DFT results

the reaction Ru(PhEt)(chd)* + O* → Ru(cyclo[CH2CHCHCHCHCH])(PhEt)* + OH* on Ru(10-15) (PhEt: ethylbenzene, chd: 1,3-cyclohexadiene) was studied in rev-vdW-DF2 (remark: this method puts whole depositions too far uphill; a bond is so stretched that an adsorbate may be little more than its pieces), where its energy of reaction with all species adsorbed separately equals -0.05 eV.